DFT results

r2SCAN run on tetragonal Ni7SnSb2 [I4/mmm] finished: resistivity–mean free path product along the worst axis = 22.1 ×10⁻¹⁶ Ω m²
r2SCAN run on monoclinic ScTi2Se4 [C2/m] finished: V/N = 21.4 A^3/atom
r2SCAN+rVV10 run on monoclinic Mn2TeS6 [C2/m] finished: average volume of manganese atoms by Bader partitioning = 9.2 Å^3, average volume of tellurium atoms by Bader partitioning = 18.5 Å^3, average volume of sulfur atoms by Bader partitioning = 24.9 Å^3
r2SCAN run on orthorhombic Pr2Ir3Ge5 [Ibam] finished: ħω_p = 2.47 eV, square root of the mean-square Fermi velocity = 3.67 ×10⁵ m/s, ρ·λ = 32.8 ×10⁻¹⁶ Ω m², lowest Drude plasma frequency = 2.31 eV, largest principal value of ωp = 2.61 eV, product of resistivity and electron mean free path along the most favourable axis = 30.6 ×10⁻¹⁶ Ω m²
r2SCAN run on orthorhombic Zr5Ir2Bi2 [Cmce] finished: resistivity–mean free path product along the worst axis = 35.8 ×10⁻¹⁶ Ω m²
r2SCAN+rVV10 run on C12H18Au2CuN6 [P21] finished: bulk modulus K = 12 GPa
r2SCAN run on tetragonal Pd9Ga2Sb [P4/mmm] finished: Re(ε) at 633 nm = -7.9, imaginary relative permittivity (2nk) at 633 nm = 31
r2SCAN run on La2PdAu3As4 [P-4m2] finished: La-site Vzz = 0.71 ×10²¹ V/m², lanthanum electric field gradient (EFG) asymmetry parameter = 0.34, La quadrupolar coupling constant CQ (absolute value) = 3.55 MHz, highest La NQR frequency = 0.753 MHz
r2SCAN run on tetragonal La2Ni4AgSn3 [P-4m2] finished: imaginary dielectric function ε2 (interband only) at 3 eV = 9.0, imaginary dielectric function ε2 (interband only) at 5 eV = 7.7
r2SCAN+rVV10 run on Fr2AuBr [R-3m] finished: E(VB) − E(VB−1) = 0.96 eV
r2SCAN run on orthorhombic Ta3Si [Pnma] finished: Ta 5d electron count per atom (filled states) = 4.1, occupied Ta 5d band center relative to the Fermi level = -2.46 eV, Si 3p electron count per atom (filled states) = 3.0, occupied Si 3p band center relative to the Fermi level = -3.98 eV
r2SCAN+rVV10 shifted to the HSE06 gap run on trigonal Mg2In2S5 [P-3m1] finished: n⊥c (λ = 589 nm) = 2.40, RI at 589 nm (along c) = 2.62
r2SCAN shifted to the HSE06 gap + SOC run on trigonal HgAlTeI [P3m1] finished: n⊥c (λ = 589 nm) = 2.68, RI at 589 nm (along c) = 2.81
r2SCAN run on La2Ir4AlSn3 [P-4m2] finished: La 5d electron count per atom (filled states) = 2.0, occupied La 5d band center relative to the Fermi level = -2.59 eV, La 4f electron count per atom (filled states) = 0.2, occupied La 4f band center relative to the Fermi level = -1.78 eV, Ir 5d electron count per atom (filled states) = 8.2, occupied Ir 5d band center relative to the Fermi level = -2.61 eV
r2SCAN run on tetragonal Mg6ZnGa [I4/mmm] finished: PDOS(EF) of zinc 3d orbitals per eV per atom of Zn = 0.007, PDOS(EF) of gallium 4s orbitals per eV per atom of Ga = 0.057, PDOS(EF) of gallium 4p orbitals per eV per atom of Ga = 0.51
r2SCAN+rVV10 shifted to the HSE06 gap run on Rb2NaMgCl5 [Cmc21] finished: direct absorption onset at α = 1 μm⁻¹ = 6.15 eV, calculated energy difference ΔE (absorption onset minus band gap) = 0.27 eV, direct absorption onset at α = 10 μm⁻¹ = 7.25 eV, coefficient of direct absorption for 589 nm light = 0.00 per μm, ideal solar cell efficiency for a 0.5 μm thick absorber with direct absorption only = 0.0 %
r2SCAN run on NbMoB3 [Cmcm] finished: Re(ε) at 633 nm = -14, imaginary relative permittivity (2nk) at 633 nm = 23
r2SCAN+rVV10 run on HgBeTe2 [Cm] finished: E_above_hull = 35 meV atom⁻¹, cohesive energy Ec = 2.69 eV atom⁻¹, ρ_calc = 6.93 g/cm^3, spin-orbit-corrected formation energy per atom = -0.281 eV atom⁻¹
r2SCAN run on orthorhombic InGa2 [Cmmm] finished: density of states at the Fermi level = 0.39 per eV per atom
r2SCAN run on CeYGa3 [Cmcm] finished: ħω_p = 2.29 eV, square root of the mean-square Fermi velocity = 2.94 ×10⁵ m/s, ρ·λ = 30.7 ×10⁻¹⁶ Ω m², lowest Drude plasma frequency = 1.55 eV, largest principal value of ωp = 3.06 eV, product of resistivity and electron mean free path along the most favourable axis = 18.3 ×10⁻¹⁶ Ω m²
r2SCAN run on orthorhombic Ba2Pd5As4 [Fmmm] finished: volume-normalized absorption cross section of a small nanosphere in water (400–700 nm) = 21 μm²/μm³, volume-normalized absorption cross section of a small nanosphere in water (700–1350 nm) = 8.9 μm²/μm³
r2SCAN run on orthorhombic Sr4Ag3In [Pmm2] finished: G = 12.4 GPa, elastic modulus = 32.6 GPa, ν = 0.31, ρ_calc = 5.00 g/cm^3, bulk modulus = 28.3 GPa, Ranganathan–Ostoja-Starzewski anisotropy index = 0.98
r2SCAN run on tetragonal FeNiAl2 [P4/mmm] finished: volume-normalized absorption cross section of a small nanosphere in water (400–700 nm) = 21 μm²/μm³, volume-normalized absorption cross section of a small nanosphere in water (700–1350 nm) = 5.8 μm²/μm³
r2SCAN run on monoclinic SrAgCrSe3 [P21/m] finished: formation energy per atom = -1.10 eV atom⁻¹